First-principles data

Formula; Space group; Case; Functional; Typical S–S nearest-neighbor distance [Å]; Typical nearest-neighbor distance from S to C [Å]; Typical nearest-neighbor distance from S to Ta [Å]; Typical C–C nearest-neighbor distance [Å]; Typical nearest-neighbor distance from C to Ta [Å]; Typical Ta–Ta nearest-neighbor distance [Å]
TaC; Fm-3m; randomly placed S atoms on C sites, 2.9 per 100 lattice sites, or 6% of the C sites; DFT-PBEsol; 4.82; 3.11; 2.44; 3.12; 2.22; 3.02